Compound, Case, Functional, Remark, Result
N on O's site with added F near the interface of amorphous Al2O3 on amorphous InGaZnO4, 2.5 Å into the amorphous InGaZnO4 from interface 1, HISS, one site in one model; includes a wider rearrangement of the stack; an unsure charge correction; not checked against measurements, "dissociation energy for release of a free F atom, defect charge q = +4 in both initial and final states 3.83 eV"
"nitrogen dangling bond with two Si neighbours and one Ga neighbour plus an added F atom, near the interface of Si3N4 grown on the polar faces of Al0.25Ga0.75N", "amorphous Si3N4 on Al0.25Ga0.75N(0001) (metal polarity), interface 1, 1.3 Å into the Si3N4", HISS, "one site in one model; the carrier is trapped on other atoms nearby; the site was built around H, so may be tight; a lower structure may be missing; the passivant also bonds to other atoms; not checked against measurements", "dissociation energy for release of a free F atom, defect charge q = 0 in both initial and final states 1.64 eV"
"Si dangling bond with three O back-bonds plus an added F atom near the interface between SiO2 and Si(001), model 2", "within non-crystalline SiO2, 2.6 Å from interface no. 1", HISS, "one site in one model; the site was built around H, so may be tight; a lower structure may be missing; not checked against measurements", "dissociation energy for release of a free F atom, defect charge q = 0 in both initial and final states 7.13 eV; E_bind (isolated F atom reference, E_F = E_V + E_g/2 of Si, > 0 if bound) 7.13 eV; binding energy referenced to a single F atom in vacuum (n-type limit with E_F at the Si CBM, positive for exothermic binding) 7.13 eV"
N on O's site with added F near the interface of amorphous SiO2 on amorphous InGaZnO4, 6.5 Å into the amorphous InGaZnO4 from interface 1, r2SCAN, one site in one model; includes a wider rearrangement of the stack; its depth differs with its charge; not checked against measurements, "dissociation energy for release of a free F atom, defect charge q = +1 in both initial and final states 4.23 eV; dissociation energy for release of a free F atom, defect charge q = 0 in both initial and final states 3.47 eV"
oxygen vacancy with incorporated fluorine near the interface between amorphous HfO2 and the amorphous Al2O3 beneath it, "within non-crystalline Al2O3, 0.9 Å from interface no. 1", HSE06, one site in one model; a lower structure may be missing; not checked against measurements, "E_bind of F (isolated-atom reference, positive = stable against loss of the atom), E_F at the amorphous HfO2 VBM 3.41 eV; E_b(F) at E_F = midgap of a-HfO2 (vs. free F atom, E_b > 0 means bound) 6.19 eV"
N vacancy plus F close to the interface between Si3N4 and a polar face of GaN, "1.5 Å into amorphous Si3N4 from interface 1 (Ga face, (0001), of GaN)", HSE06, one site in one model; the defect moves or rebonds away from this site; not checked against measurements, "dissociation energy for release of a free F atom, defect charge q = +1 in both initial and final states 4.17 eV; dissociation energy for release of a free F atom, defect charge q = 0 in both initial and final states 5.74 eV; energy gain upon attaching an isolated fluorine atom with the electron chemical potential at the VBM of GaN 6.24 eV; binding energy relative to an isolated F atom with the Fermi level at midgap of GaN (positive = bound) 4.77 eV; energy released on binding a free F atom with the Fermi level at the bottom of the GaN conduction band 4.56 eV"
oxygen vacancy with incorporated fluorine near the interface between amorphous ZrO2 and the amorphous Al2O3 beneath it, "within non-crystalline Al2O3, 1.9 Å from interface no. 1", r2SCAN, one site in one model; a lower structure may be missing; not checked against measurements, "E_bind of F (isolated-atom reference, positive = stable against loss of the atom), E_F at the amorphous ZrO2 VBM 2.69 eV; E_b(F) at E_F = midgap of a-ZrO2 (vs. free F atom, E_b > 0 means bound) 4.69 eV"
oxygen vacancy with incorporated fluorine near the interface between amorphous Hf0.5Zr0.5O2 and the amorphous SiO2 beneath it, "within non-crystalline Hf0.5Zr0.5O2, 0.3 Å from interface no. 1", r2SCAN, one site in one model; not checked against measurements, "dissociation energy for release of a free F atom, defect charge q = +1 in both initial and final states 7.10 eV; dissociation energy for release of a free F atom, defect charge q = 0 in both initial and final states 4.98 eV"